First-principles data

Formula  System  Functional  Remark  Result
(2×2)-O/Ru(0001) (0.25 ML, hcp hollow)  surface Ru atom (bonded to 9 Ru, and to Cl of the adsorbate; 1.2 Å below the adsorbate-free surface's top heavy atom; one of 3 alike) beside reacted Si(nPr)Cl3 (split into C3H7ClSi (on O and Ru) and 2 × Cl (on Ru)), θ = 0.99 nm⁻²  r2SCAN on r2SCAN+rVV10 geometries  other products may be lower  Bader charge of Ru (ground state) 0.12 e; Bader charge of Ru (with the core hole, counting its charge) -0.17 e; range of the initial-state Ru 3d5/2 shifts over the like atoms (highest less lowest) 0.15 eV
clean (110)-oriented RuAl surface  surface Ru atom (bonded to 6 Al and 4 Ru, and to Hf and I of the adsorbate; 0.1 Å above the adsorbate-free surface's top heavy atom; one of 2 alike) beside intact adsorbed HfI4, θ = 1.00 nm⁻²  r2SCAN on r2SCAN+rVV10 geometries  partly dissociated, with a bond stretched by over 18%  Bader charge of Ru (ground state) -1.75 e; Bader charge of Ru (with the core hole, counting its charge) -1.59 e